- Sr8Pd2Ga (Cm): DFT-r2SCAN magnitude of the Ga quadrupole coupling constant 23.5 MHz, highest pure quadrupole resonance frequency of gallium 11.9 MHz
- Ba2PtGe (Amm2): DFT-r2SCAN EFG tensor eigenvalue Vzz for Pt -41.3 ×10²¹ V/m², asymmetry parameter η of the Pt EFG tensor 0.01, asymmetry parameter η of the Ge EFG tensor 0.91
- AuOsBr6 (C2/m), recoil-free γ-ray resonance absorption by gold-197: r²SCAN+rVV10 quadrupole splitting ΔEQ of Au 0.98 mm/s, EFG tensor eigenvalue Vzz for Au 8.06 ×10²¹ V/m², asymmetry parameter η of the Au EFG tensor 0.95
- AgCuHgSnS4 (I-4): GW (G0W0@HSE06) theoretical lowest direct bandgap 0.97 eV